Computed values

crystal of Re(C₇H₁₅O₂)O₃ (C₇H₁₅O₂, SMILES COC(C)(C)C(C)(C)[O-]), molecular crystal, orthorhombic, Pbca, Z = 8 | rev-vdW-DF2 (remark: this method missed its lab check on differences between like compounds; this functional's sublimation energies depend on the pseudopotentials) | energy of sublimation in the static-lattice approximation: 111.5 kJ/mol | Δ_subH at 298 K (approximated by static Δ_subE − 2RT): 106.6 kJ/mol | energy required to separate the crystal into isolated molecules frozen at their crystal geometry: 116.8 kJ/mol | ΔE_intra (crystal conformation → relaxed gas-phase conformation): -5.3 kJ/mol
solid Ru(C15H19)2 (C15H19 has SMILES CC(C)c1c[c-](C(C)C)c2ccccc12), molecular crystal, sp. gr. P21/c, Z(primitive) = 4, assumed isotypic with the Fe analogue | r²SCAN-D4//rev-vdW-DF2 (remark: the same calculation in rev-vdW-DF2 missed its lab check on differences between like compounds) | energy of sublimation in the static-lattice approximation: 129.4 kJ/mol | Δ_subH at 298 K (approximated by static Δ_subE − 2RT): 124.5 kJ/mol | van der Waals (D4) contribution to the static-lattice sublimation energy: 98.7 kJ/mol
solid C4H10BCl3O (SMILES CC[O+](CC)[B-](Cl)(Cl)Cl), molecular crystal, space group Pbcn, 8 formula units per primitive cell | PBE0-D4//rev-vdW-DF2 (remark: the same calculation in rev-vdW-DF2 missed its lab check on differences between like compounds) | energy of sublimation in the static-lattice approximation: 87.2 kJ/mol | heat of sublimation at 298 K: 82.5 kJ/mol | van der Waals (D4) contribution to the static-lattice sublimation energy: 69.7 kJ/mol
crystal of Pb(C₄H₁₀NS)₂ (C₄H₁₀NS, SMILES CN(C)CC[S-]), crystal of discrete molecules, P212121, 4 f.u. per primitive cell | PBE0-D4//rev-vdW-DF2 (remark: the same calculation in rev-vdW-DF2 missed its lab check on differences between like compounds) | energy of sublimation in the static-lattice approximation: 121.6 kJ/mol | heat of sublimation at 298 K: 118.0 kJ/mol | van der Waals (D4) contribution to the static-lattice sublimation energy: 113.8 kJ/mol
solid Sc(C13H28N3)3 (C13H28N3 has SMILES CC(C)N=C([N-]C(C)C)N(C(C)C)C(C)C), molecular crystal, space group P21/c, 4 formula units per primitive cell, hypothetical packing copied from the Ce analogue | r²SCAN+rVV10//rev-vdW-DF2 (remark: the same calculation in rev-vdW-DF2 missed its lab check on differences between like compounds) | energy of sublimation in the static-lattice approximation: 184.7 kJ/mol | Δ_subH at 298 K (approximated by static Δ_subE − 2RT): 179.8 kJ/mol
solid Cr(C9H21OSi)4 (C9H21OSi has SMILES CC(C)(C)[Si](C)([O-])C(C)(C)C), molecular crystal, C2/c, Z = 2 (primitive cell), ordered model of the disordered structure | PBE0-D4//rev-vdW-DF2 (remark: the same calculation in rev-vdW-DF2 missed its lab check on differences between like compounds) | energy of sublimation in the static-lattice approximation: 146.5 kJ/mol | Δ_subH at 298 K (approximated by static Δ_subE − 2RT): 141.5 kJ/mol | van der Waals (D4) contribution to the static-lattice sublimation energy: 190.4 kJ/mol
solid Hf(C15H28N3)(NMe2)3 (C15H28N3 has SMILES CN(C)C(=NC1CCCCC1)[N-]C1CCCCC1), molecular crystal, space group P21/c, 4 formula units per primitive cell, hypothetical packing copied from the Ti analogue | r²SCAN-D4//rev-vdW-DF2 (remark: the same calculation in rev-vdW-DF2 missed its lab check on differences between like compounds) | energy of sublimation in the static-lattice approximation: 127.3 kJ/mol | Δ_subH at 298 K (approximated by static Δ_subE − 2RT): 122.4 kJ/mol | van der Waals (D4) contribution to the static-lattice sublimation energy: 90.3 kJ/mol
solid La(C9H15O2)3(bipy) (C9H15O2 has SMILES CC(C)C(=O)C=C([O-])C(C)C), molecular crystal, sp. gr. P-1, Z(primitive) = 4, assumed isotypic with the Er analogue | r²SCAN-D4//rev-vdW-DF2 (remark: the same calculation in rev-vdW-DF2 missed its lab check on differences between like compounds) | energy of sublimation in the static-lattice approximation: 179.4 kJ/mol | Δ_subH at 298 K (approximated by static Δ_subE − 2RT): 174.5 kJ/mol | van der Waals (D4) contribution to the static-lattice sublimation energy: 124.9 kJ/mol
sublimation of 2 mol of solid HgI₂ to 1 mol of gaseous Hg₂I₄, layered solid with P42/nmc symmetry and 2 formula units per primitive unit cell | PBE0-D4//rev-vdW-DF2 (remark: the same calculation in rev-vdW-DF2 missed its lab check on differences between like compounds; the volume may be wrong, to judge by measurements) | energy of sublimation in the static-lattice approximation: 171.8 kJ/mol | heat of sublimation at 298 K: 166.8 kJ/mol
solid Y(hmds)(C10H9)2 (C10H9 has SMILES Cc1cc2cccc[c-]2c1), molecular crystal, space group P21/c, 4 formula units per primitive cell, hypothetical packing copied from the Gd analogue | PBE0-D4//rev-vdW-DF2 (remark: the same calculation in rev-vdW-DF2 missed its lab check on differences between like compounds) | energy of sublimation in the static-lattice approximation: 128.3 kJ/mol | Δ_subH at 298 K (approximated by static Δ_subE − 2RT): 123.3 kJ/mol | van der Waals (D4) contribution to the static-lattice sublimation energy: 153.5 kJ/mol
solid Os(C5Me5)(C11H11) (C11H11 has SMILES Cc1ccc(C)[c-]2cccc12), molecular crystal, sp. gr. P21/c, Z(primitive) = 4, assumed isotypic with the Ru analogue | r²SCAN-D4//rev-vdW-DF2 (remark: the same calculation in rev-vdW-DF2 missed its lab check on differences between like compounds) | energy of sublimation in the static-lattice approximation: 109.8 kJ/mol | Δ_subH at 298 K (approximated by static Δ_subE − 2RT): 104.8 kJ/mol | van der Waals (D4) contribution to the static-lattice sublimation energy: 77.8 kJ/mol
solid Ti(C15H39N4Si3)(NHtBu) (C15H39N4Si3 has SMILES C[Si](C)(C)[N-]CCN(CC[N-][Si](C)(C)C)CC[N-][Si](C)(C)C), molecular crystal, space group Cc, 2 formula units per primitive cell, hypothetical packing copied from the Zr analogue, an ordered model of a disordered crystal | PBE0-D4//rev-vdW-DF2 (remark: the same calculation in rev-vdW-DF2 missed its lab check on differences between like compounds) | energy of sublimation in the static-lattice approximation: 115.2 kJ/mol | heat of sublimation at 298 K: 112.6 kJ/mol | van der Waals (D4) contribution to the static-lattice sublimation energy: 138.9 kJ/mol
sublimation Zr2(C6H15NSi)2(NMe2)4(s) → Zr2(C6H15NSi)2(NMe2)4(g) (C6H15NSi has SMILES CC[Si]([N-2])(CC)CC), molecular crystal, sp. gr. P21/c, Z(primitive) = 2, assumed isotypic with the Ti analogue | PBE0-D4//rev-vdW-DF2 (remark: the same calculation in rev-vdW-DF2 missed its lab check on differences between like compounds) | energy of sublimation in the static-lattice approximation: 119.0 kJ/mol | heat of sublimation at 298 K: 117.2 kJ/mol | van der Waals (D4) contribution to the static-lattice sublimation energy: 139.0 kJ/mol
solid Dy(C11H24N3)(C5H5)2 (C11H24N3 has SMILES CC(C)[N-]C(=NC(C)(C)C)NC(C)C), molecular crystal, orthorhombic, Pbca, Z = 8 | PBE0-D4//rev-vdW-DF2 (remark: the same calculation in rev-vdW-DF2 missed its lab check on differences between like compounds) | energy of sublimation in the static-lattice approximation: 116.2 kJ/mol | Δ_subH at 298 K (approximated by static Δ_subE − 2RT): 111.3 kJ/mol | van der Waals (D4) contribution to the static-lattice sublimation energy: 126.2 kJ/mol
sublimation 1/2 Al2(C9H14N2)2(Me)2(s) → AlC10H17N2(g) (C9H14N2 has SMILES CC(C)(C)[N-]Cc1ccc[n-]1), molecular solid crystallizing in P21/c, primitive cell containing 4 formula units | PBE0-D4//rev-vdW-DF2 (remark: the same calculation in rev-vdW-DF2 missed its lab check on differences between like compounds) | energy of sublimation in the static-lattice approximation: 194.8 kJ/mol | Δ_subH at 298 K (approximated by static Δ_subE − 2RT): 189.8 kJ/mol
solid Ti(C18H15As)2Cl4 (C18H15As has SMILES c1ccc([As](c2ccccc2)c2ccccc2)cc1), molecular crystal, space group P-1, Z = 1 per primitive cell, ordered model of a disordered crystal | r²SCAN+rVV10//rev-vdW-DF2 (remark: the same calculation in rev-vdW-DF2 missed its lab check on differences between like compounds) | energy of sublimation in the static-lattice approximation: 255.9 kJ/mol | heat of sublimation at 298 K: 252.1 kJ/mol
the sublimation Zn2(C7H14NS2)4(s) → Zn2(C7H14NS2)4(g) (C7H14NS2 has SMILES CCCCN(CC)C(=S)[S-]), molecular crystal, space group Pbca, 4 formula units per primitive cell, an ordered model of a disordered crystal | rev-vdW-DF2 (remark: this method missed its lab check on differences between like compounds; this functional's sublimation energies depend on the pseudopotentials) | energy of sublimation in the static-lattice approximation: 272.7 kJ/mol | Δ_subH at 298 K (approximated by static Δ_subE − 2RT): 267.7 kJ/mol | energy required to separate the crystal into isolated molecules frozen at their crystal geometry: 295.1 kJ/mol | ΔE_intra (crystal conformation → relaxed gas-phase conformation): -22.4 kJ/mol
solid Ti(C5H4tBu)(C5H7N2)Cl2 (C5H7N2 has SMILES Cc1cc(C)[n-]n1), molecular solid crystallizing in P-1, primitive cell containing 2 formula units | r²SCAN+rVV10//rev-vdW-DF2 (remark: the same calculation in rev-vdW-DF2 missed its lab check on differences between like compounds) | energy of sublimation in the static-lattice approximation: 134.1 kJ/mol | heat of sublimation at 298 K: 128.8 kJ/mol
solid Pt(C11H21N2)(allyl) (C11H21N2 has SMILES CC(=CC(C)=NC(C)C)[N-]C(C)C), molecular crystal, sp. gr. P21/c, Z(primitive) = 4, assumed isotypic with the Pd analogue | PBE0-D4//rev-vdW-DF2 (remark: the same calculation in rev-vdW-DF2 missed its lab check on differences between like compounds) | energy of sublimation in the static-lattice approximation: 105.7 kJ/mol | Δ_subH at 298 K (approximated by static Δ_subE − 2RT): 100.8 kJ/mol | van der Waals (D4) contribution to the static-lattice sublimation energy: 119.4 kJ/mol
solid Cr(C10H12O2)(CO)3 (C10H12O2 has SMILES CC1(c2ccccc2)OCCO1), molecular solid crystallizing in P-1, primitive cell containing 2 formula units | PBE0-D4//rev-vdW-DF2 (remark: the same calculation in rev-vdW-DF2 missed its lab check on differences between like compounds) | energy of sublimation in the static-lattice approximation: 111.1 kJ/mol | heat of sublimation at 298 K: 104.8 kJ/mol | van der Waals (D4) contribution to the static-lattice sublimation energy: 104.7 kJ/mol
solid Al(CNtBu)(tBu)3, molecular crystal, space group P21/c, 8 formula units per primitive cell | r²SCAN-D4//rev-vdW-DF2 (remark: the same calculation in rev-vdW-DF2 missed its lab check on differences between like compounds) | energy of sublimation in the static-lattice approximation: 103.4 kJ/mol | Δ_subH at 298 K (approximated by static Δ_subE − 2RT): 98.4 kJ/mol | van der Waals (D4) contribution to the static-lattice sublimation energy: 65.3 kJ/mol
solid Al(C5Me5)2H, molecular crystal, space group Pbca, 8 formula units per primitive cell | r²SCAN-D4//rev-vdW-DF2 (remark: the same calculation in rev-vdW-DF2 missed its lab check on differences between like compounds) | energy of sublimation in the static-lattice approximation: 101.1 kJ/mol | Δ_subH at 298 K (approximated by static Δ_subE − 2RT): 96.2 kJ/mol | van der Waals (D4) contribution to the static-lattice sublimation energy: 71.4 kJ/mol
solid Fe(C6H6NO2)3 (C6H6NO2 has SMILES CC(=O)C(C#N)=C(C)[O-]), molecular solid crystallizing in P21/c, primitive cell containing 8 formula units | r²SCAN-D4//rev-vdW-DF2 (remark: the same calculation in rev-vdW-DF2 missed its lab check on differences between like compounds) | energy of sublimation in the static-lattice approximation: 172.0 kJ/mol | Δ_subH at 298 K (approximated by static Δ_subE − 2RT): 167.1 kJ/mol | van der Waals (D4) contribution to the static-lattice sublimation energy: 91.3 kJ/mol
solid Fe(C17H23)2 (C17H23 has SMILES CC(C)(C)c1c[c-](C(C)(C)C)c2ccccc12), molecular crystal, space group P21/c, 4 formula units per primitive cell | r²SCAN+rVV10//rev-vdW-DF2 (remark: the same calculation in rev-vdW-DF2 missed its lab check on differences between like compounds) | energy of sublimation in the static-lattice approximation: 156.8 kJ/mol | Δ_subH at 298 K (approximated by static Δ_subE − 2RT): 151.9 kJ/mol